DFT results

We ran AM05 on KLi2Sb in Fm-3m and found that its hole eff. mass (directional harmonic avg.) is 0.229 m0, its G_VRH is 15.17 GPa, its polycrystalline Young's modulus (Hill) is 37.87 GPa, its stiffness matrix element C11 is 56.27 GPa and its stiffness matrix element C12 is 9.47 GPa.